First-principles data

Within ωB97X-D3(BJ), the gas-phase protolysis SiH(N(CH3)2)(NH2)2 + NH3 → Si(N(CH3)2)(NH2)3 + H2 is found to have an internuclear separation of the reacting Si–H bond in the first reactant of 1.49 Å, a Si–H Mayer bond order in the first reactant (reacting bond) of 0.94, a Hirshfeld stockholder charge of the first reactant's silicon atom of 0.42 e, an internuclear distance of the reacting H–N bond in the second reactant of 1.01 Å and a Mayer bond order (MBO) of the reactive H–N bond in the second reactant of 1.00.

the first transition state in the aqueous cleavage of the Si-H bond of SiH(GeH3)(OH)-H (a cluster model of SiGe) by HF (3 further explicit waters, etchant at 1 mol/L, associative path; at this point: Si-F forms and 2 H transfers) was studied in B3LYP-D4/C-PCM, where its internuclear distance of the scissile Si–H bond to the leaving group equals 1.482 Å, its absolute value of the imaginary frequency equals 559 cm-1, its r(Si–F, forming) equals 1.948 Å and its angle of the bond being formed to the leaving-group bond equals 83 °.

the transition state of the gas-phase oxidative addition CuCp + SiH2Cl2 → CuH(SiHCl2)Cp (triplet path) was studied in ωB97X-D3(BJ), where its bond-breaking Si···H distance equals 1.56 Å, its Mayer bond order (MBO) of the Si–H bond being broken equals 0.69, its length of the developing copper–silicon bond equals 2.39 Å, its Mayer bond order of the incipient Cu···Si bond equals 0.69, its length of the developing copper–hydrogen bond equals 2.06 Å and its Mayer bond order of the incipient Cu···H bond equals 0.15.

the intermediate in the aqueous oxidation of the Si-H bond of SiH(SiH3)2-H (a cluster model of silicon) by HO2⁻ (6 further explicit waters, etchant at 1 mol/L, multistep oxidation; at this point: adduct) was studied in B3LYP-D4/C-PCM, where its internuclear distance of the scissile Si–H bond to the leaving group equals 1.500 Å, its new Si–O bond length equals 1.964 Å and its angle between the newly formed bond and the leaving-group bond equals 81 °.

Within ωB97X-V, the reactant complex of the gas-phase oxidative addition Ru(PhEt) + SiHCl3 → RuH(SiCl3)(PhEt) (triplet; PhEt: ethylbenzene) is found to have a r(Si–H) of the scissile bond of 1.47 Å, a Si-H MBO (bond broken on reaction) of 0.94, a Ru–Si distance (bond formed in the reaction) of 5.36 Å, a Mayer bond order for the ruthenium–silicon bond established in the course of the reaction of 0.00, a Ru–H distance (bond formed in the reaction) of 4.29 Å and a Mayer bond order for the ruthenium–hydrogen bond established in the course of the reaction of 0.00.

the first intermediate in the aqueous cleavage of the Si-H bond of Si-H at a corner of a ten-atom cage cut from silicon and capped with H, as on a (111) face (a cluster model of silicon) by NH2O⁻ (3 further explicit waters, etchant at 1 mol/L, associative path; at this point: adduct) was studied in B3LYP-D4/C-PCM, where its internuclear distance of the scissile Si–H bond to the leaving group equals 1.504 Å, its new Si–O bond length equals 1.900 Å and its angle between the newly formed bond and the leaving-group bond equals 89 °.

Within ωB97X-D3(BJ), the gas-phase insertion transition state [SiH3N(CH3)2···GeH2]‡ leading to CH3N(CH3)SiH2GeH3 (singlet path) is found to have a bond-breaking Si···H distance of 1.70 Å, a Mayer bond order (MBO) of the Si–H bond being broken of 0.44, a length of the developing silicon–germanium bond of 2.68 Å, a Mayer bond order of the incipient Si···Ge bond of 0.50, a length of the developing germanium–hydrogen bond of 1.69 Å and a Mayer bond order of the incipient Ge···H bond of 0.50.

the intermediate in the aqueous cleavage of the Si-H bond of Si(SiH3)(OH)2-H (a cluster model of silicon) by HF with H3O⁺ (3 further explicit waters, etchant at 1 mol/L, its parts already together, associative path; at this point: adduct) was studied in B3LYP-D4/C-PCM, where its internuclear distance of the scissile Si–H bond to the leaving group equals 1.476 Å, its new Si–F bond length equals 1.701 Å and its angle between the newly formed bond and the leaving-group bond equals 95 °.